Calculated properties

[r2SCAN] (211) Sc2CuSi2 surface (P4/mbm, no. 127): γ_surf = 1.49 J m⁻²
[r2SCAN+rVV10] (001) KGeSi2As3 surface (C2/m, no. 12): γ_surf = 0.31 J m⁻²
[r2SCAN] (10-10) NaMgPt6Ag2B2 surface (P6/mmm, no. 191): γ_surf = 1.36 J m⁻²
[r2SCAN] Mn3GaGe4 (P-4n2), (102) surface (remark: perhaps lowered by a distortion): γ_surf = 0.98 J m⁻²